Within DFT-LDA, CuAgAu2 (P4/mmm) is found to have an incompressibility of 178 GPa.
Within r2SCAN meta-GGA, Cu$_{3}$Pt$_{4}$Si (I4/mmm) is found to have an incompressibility of 221 GPa.